Calculated properties

Calculations on BaLaMn2S5 (space group P4/mmm) (+1.5% biaxial strain in the (001) plane) with PBEsol yield an out-of-plane strain normal to (001) of -0.780 %.